Within GGA-PBE, Ge2Bi2Te5 (Cm) (-2% biaxial strain in the (100) plane) is found to have a theoretical band gap of 0.3 eV. Within PET-MAD-S 1.6 (machine-learned potential), ordered Hg0.8Zn0.2Se (No. 119) is found to have a bulk modulus of 49 GPa.